| crystal | symmetry | theory | volume [Å³/atom] |
|---|---|---|---|
| Al5 Ni1 Pt4 | #123 | PET-OMat-S (machine-learned potential) | 14.2 |